## CoCdO2 (Pmmm)
SCAN results
largest spin moment on one atom: 2.672 μB

## Co3Fe5 (C2/m), (001) plane strained biaxially by -1.2%
MACE-MPA-0 (machine-learned potential) results
energy relative to the unstrained cell: 3.788 meV/atom
mean in-plane stress, positive in tension: -4.373 GPa

## Al3P2As (P3m1), under uniaxial strain of +1% in the [0001] direction, other dimensions fixed
GW (G0W0 from PBE) results
theoretical band gap: 1.92 eV

## LiNbBr6 (R-3)
revTPSS results
remark: doubtful: it includes the strain energy of another functional's geometry
formation energy: -1.09 eV per atom

## SnGe (R3m)
PBEsol results
lattice constant a: 4.312 Å
lattice constant c: 53.68 Å
density: 5.514 g/cm³
mean distance to the nearest neighbour: 2.604 Å
shortest distance from Sn to another atom: 2.645 Å

## beta-GaN
PBEsol results
bulk modulus: 187 GPa
measured: GaN (hexagonal, P63mc): bulk modulus 188 GPa

## ordered W0.5Mo0.5N (P3m1), (10-10) plane strained biaxially by -3%
PBE results
remark: doubtful: the average over energy may be far from the value at the Fermi level itself, and can even change the other way
density of states within about 0.2 eV of the Fermi level: 0.661 states/eV per atom

## ordered Hf0.125Ti0.875Si (Pm)
WC results
density of states within about 0.4 eV of the Fermi level: 0.402 states/eV per atom